Simulation summary

At the DFT (r2SCAN) level, La2PdGe3 (Pmm2, #25) shows a permittivity at 633 nm (ε1) of 4.5 and a permittivity at 633 nm (ε2) of 20.

According to DFT (r2SCAN), BaCa2Au2 (I4/mmm, #139) has a permittivity at 633 nm (ε1) of -11 and a permittivity at 633 nm (ε2) of 7.9.

According to r2SCAN+U+rVV10, NiCrCl6 (P-31m, #162) has a permittivity at 633 nm (ε1) of 3.5 and a permittivity at 633 nm (ε2) of 0.62.

According to DFT (r2SCAN), RuRh9Pt2 (P4/mmm, #123) has a permittivity at 633 nm (ε1) of -35 and a permittivity at 633 nm (ε2) of 32.

According to DFT (r2SCAN), EuAu2Si2 (I4/mmm, #139) has a permittivity at 633 nm (ε1) of 2.6 and a permittivity at 633 nm (ε2) of 13.

At the DFT (r2SCAN) level, YScRuPd (F-43m) shows a permittivity at 633 nm (ε1) of -6.4 and a permittivity at 633 nm (ε2) of 12.

According to DFT (r2SCAN), ordered Ta0.5Nb0.5Mo (F-43m, #216) has a permittivity at 633 nm (ε1) of -2.6 and a permittivity at 633 nm (ε2) of 27.

At the DFT (r2SCAN) level, Ti2Pd2In (P4/mbm, #127) shows a permittivity at 633 nm (ε1) of -2.9 and a permittivity at 633 nm (ε2) of 27.

At the DFT (r2SCAN) level, Sc3P2Se (P6_3/mmc, #194) shows a permittivity at 633 nm (ε1) of 6.0 and a permittivity at 633 nm (ε2) of 7.2.

According to DFT (r2SCAN), U4C2N (R-3m, #166) has a permittivity at 633 nm (ε1) of 9.0 and a permittivity at 633 nm (ε2) of 17.

According to DFT (r2SCAN), W2RhIr5 (Amm2, #38) has a permittivity at 633 nm (ε1) of 18 and a permittivity at 633 nm (ε2) of 32.

According to DFT (r2SCAN), Mg2TaPt9 (P4/mmm) has a permittivity at 633 nm (ε1) of 12 and a permittivity at 633 nm (ε2) of 42.